DFT results

With r2SCAN, we obtain for the (210) surface of cubic Fe6CoPt intermetallic (space group Pm-3) a surface energy per unit area of 2.3 J/m^2.
With r2SCAN+rVV10, we obtain for monoclinic cadmium tin antimonide (CdSnSb2) (space group P21/c) a formation energy from the elements of 0.1 eV/atom.
With r2SCAN+U+rVV10, we obtain for monoclinic chromium molybdenum fluoride (CrMoF7) (space group P21) a cell volume per atom of 13 Å³ per atom.
Calculations on MgTa2N4 (space group P2/c) with r2SCAN yield a formation energy from the elements of -1.2 eV/atom.